Q: What does DFT (r2SCAN) give for CaLaCuSi3 (space group Fmmm)?
A: The electrons per atom (filled shells, Si 3p) is 3.2 and the band centre from the Fermi level (filled shells, Si 3p) is -3.09 eV.